Calculations on the (010) surface of orthorhombic AgCoF₄ in Cmmm, orthorhombic (7.2 Å thick film) with r2SCAN (remark: not the ground state) yield a conduction band minimum below the vacuum level of 6.97 eV.
With r2SCAN, we obtain for the (110) surface of tetragonal InGaSb₂ in I-42d, tetragonal (6.7 Å thick film) a conduction band minimum below the vacuum level of 4.42 eV.
With HSE06, we obtain for the (11-20) surface of rhombohedral InGa₃AsSb₃ in R3m, rhombohedral (4.3 Å thick film) a conduction band minimum below the vacuum level of 3.62 eV.
With HSE06@PBE, we obtain for the (001) surface of KSbF6 in Fm-3m (13.6 Å film) a conduction band minimum below the vacuum level of 3.73 eV.